{"compound": "amorphous Al2O3 with 7.2 OH per nm²", "system": "reaction [C2H5O]* + MoF6 → F* + [C2H5O]MoF5 at a full inhibitor layer of ethanol (bound by EtOH + OH* → C2H5O* + H2O; 5.4 per nm²), less one molecule per cell,, 1.11 nm² cell", "method": "HSE06-D3(BJ)//r2SCAN+rVV10", "remark": "not checked against measurements; from a constrained structure, not a true saddle; one patch of a glass that a learned potential made; the slab has a lower form", "transition-state energy (relative to the separated reactants) [eV]": -0.27, "activation barrier (from the adsorbed state) [eV]": 0.33}
{"compound": "brookite TiO2 with 4 Al for Ti and 2 O vacancies in 16 formula units", "system": "energetically preferred among sampled configurations, mechanically free", "method": "r2SCAN+rVV10", "remark": "this method missed its lab check; these methods wrongly put other TiO2 phases below rutile; the brookite cell's phonons weren't tested", "energy relative to the rutile phase [meV per formula unit]": 4.0}
{"compound": "a-HfO₂ surface, no adsorbates", "system": "etch step *OH + *OH → *O + H2O(g) (H2O forming from OH and a neighbouring OH; once the site has reacted with 2 HF), 1.19 nm² slab cell", "method": "ωB97M-V//r2SCAN+rVV10", "remark": "not checked against measurements; a better way to the gas may need less; one patch of a glass that a learned potential made", "desorption energy of the gaseous product [eV]": 1.10}
{"compound": "GaN", "space_group": "P63mc", "system": "ordered alloy with In on 1 of 2 Ga sites, wurtzite structure, neutral GaInN2 cell of symmetry P3m1, In fills whole (0001) planes, in shear on (10-10) along [-12-10], other stresses relaxed", "method": "GGA-PBEsol", "true shear stress (at 21% shear strain) [GPa]": 11.3, "true shear stress (at 24.5% shear strain) [GPa]": 11.8, "true shear stress (at 28% shear strain) [GPa]": 11.6, "true shear stress (at 31.5% shear strain) [GPa]": 10.5}
{"compound": "single Sb_Mo defect on a site 4.0 Å under the stepped (321) surface of Mo", "method": "r2SCAN+rVV10 on rescaled rev-vdW-DF2 geometries", "remark": "the same calculation in rev-vdW-DF2 missed its lab check on pure metals", "substitution energy (Sb taken from gaseous SbH3 minus 3/2 H2, Mo returned to solid Mo) [eV]": -0.61}
{"compound": "dissociative ionization of gaseous SnF₂I into SnFI + F⁺ + 2 e⁻ by electron impact", "method": "B2GP-PLYP-D3(BJ)//ωB97X-D3(BJ)", "remark": "not checked against measurements", "thermochemical threshold energy at 0 K [eV]": 20.24}
{"compound": "reaction W(CH3C(CH2)(CH3)N)((CH3)3CN)(N(CH3)2)2* → W((CH3)3CN)(N(CH3)2)2* + CH3C(CH2)(CH3)N* on W(110)", "method": "rev-vdW-DF2", "remark": "this method missed its lab check; no saddle, as the path falls straight to the products", "energy of the proposed path's top above the adsorbed reactant [eV]": 0.30}
{"compound": "isolated neutral Mg–Rh atom pair", "system": "ΔE = E_pair − ΣE_atom, lowest electronic state identified", "method": "scalar-relativistic Hartree-Fock", "remark": "not checked against measurements", "interaction energy (1.8 Å apart) [eV]": 3.510, "interaction energy (2 Å apart) [eV]": 1.682, "interaction energy (2.2 Å apart) [eV]": 0.812}
{"compound": "the aqueous cleavage of the Si-Si bond of SiH2(OH)-Si(OH)3 (a cluster model of silicon) by OH⁻", "system": "3 further explicit waters, etchant at 1 mol/L, associative path", "method": "ωB97M-V/SMD//B3LYP-D4", "remark": "this method missed its lab check", "electronic energy of the product complex relative to the separated reactants [kJ/mol]": -228.8}
{"compound": "a-SiO₂ with OH coverage of 4.1 nm⁻²", "system": "F atom (in C2F3O2; bonded to C; one of 3 alike) of the adsorbed product of the step OH* + CF3COOH → O2CCF3* + H2O, adsorbed at an areal density of 0.69/nm²", "method": "PBEsol ΔSCF on r2SCAN+rVV10 geometries", "remark": "its lab check passed, but had no case like this; one small patch, and a learned potential made the glass; the surface is metastable, as it has a lower form; the product may have lower forms", "core-level F 1s binding energy (from the vacuum level of the adsorbate-free surface, calibrated to one measured line) [eV]": 693.94}
{"compound": "aqueous-phase ligand substitution step [Pt(H₂O)₄]²⁺ + C₃H₄N₂ ⇄ [Pt(C₃H₄N₂)(H₂O)₃]²⁺ + H₂O", "system": "ligand, in any protonation state: pyrazole", "method": "PBE0-D3(BJ)/SMD//B3LYP-D4 with no outer waters", "remark": "the same calculation in ωB97M-V/SMD missed its lab check; the method's mean absolute error on like measurements is 8.8 log units", "log10 of the binding constant at 25 °C": 14.0}
{"compound": "gallium zinc oxide (amorphous, 1 Ga per 1 Zn)", "system": "Zn atom (neighbours O at 1.93, 1.98 and 2.10 Å; nearest metal Ga at 2.84 Å; 1.86 Å from the defect) at an O vacancy (charge +1; the missing O was bonded to 2 Ga and 2 Zn; nearest metals Zn at 1.9 Å, Ga at 2.0 Å, Ga at 2.5 Å, Zn at 2.6 Å and Zn at 3.1 Å)", "method": "LAK on r2SCAN geometries", "remark": "not checked against measurements; a learned potential made the glass; the isotropic part lacks core polarization; this form is never the stable one in HSE06", "isotropic ⁶⁷Zn hyperfine coupling [MHz]": 237, "principal ⁶⁷Zn hyperfine value (smallest in size) [MHz]": 225, "principal ⁶⁷Zn hyperfine value (middle in size) [MHz]": 228, "principal ⁶⁷Zn hyperfine value (largest in size) [MHz]": 258}
{"compound": "H₂S on Ir(111) bearing a (2×2) quarter layer of O at fcc sites", "system": "undissociated, 0.98 molecules/nm²", "method": "rev-vdW-DF2", "remark": "not checked against measurements", "adsorption energy (negative if bound) [eV]": -1.34}
{"compound": "gas-phase DEA pathway of GeH(CF₃) with GeH⁻ as the ionic fragment and CF₃ as the neutral fragment", "method": "CCSD(T)//ωB97X-D3(BJ)", "remark": "not checked against measurements", "thermochemical threshold energy at 0 K [eV]": 1.55}
{"compound": "a-InGaZnO₄ (cooling rate 3 K/ps)", "system": "O atom (bonded to 1 In, 1 Ga and 2 Zn; 3.83 Å from the defect) at an O vacancy holding one H (charge -1; as H on metal; the missing O was bonded to 2 In, 1 Ga and 1 Zn; nearest metals In at 1.3 Å, In at 2.1 Å, Ga at 2.3 Å, Zn at 2.7 Å and Ga at 3.4 Å)", "method": "HSE06 on r2SCAN geometries", "remark": "such values missed their lab check; a learned potential made the glass; metals trap two of the electrons, and in HSE06 such forms are almost never as stable as charge +1", "quadrupole coupling C_Q of ¹⁷O [MHz]": -2.82}
{"compound": "Ruddlesden-Popper Sr₃Ti₂O₇ with Sr-site Ca substitution (x = 2/2 per formula unit)", "system": "lowest arrangement found, stress-free, space group Cc, the ideal Ruddlesden-Popper cell's axes a ≤ b", "method": "r2SCAN+rVV10", "remark": "not checked against measurements; the cell is polar, so this may be a frozen ferroelectric's response; includes local shifts around the defects", "ionic polarization from formal charges [μC/cm²]": 8.2}